DFT results

(010) HfTlS2F surface in P2_1/m, no. 11, t_film = 5.5 Å; HSE06; E_vac − E_CBM 3.9 eV
SnGeSe2, sheet; PBEsol; E_vac − E_CBM 3.5 eV
(110) CdCu2SiS2Te2 surface in Fmm2, no. 42, t_film = 14.4 Å; LDA; E_vac − E_CBM 4.4 eV
MgZn2O3 in P-3m1, (11-20) surface, 6.0 Å film; OFR2; E_vac − E_CBM 4.2 eV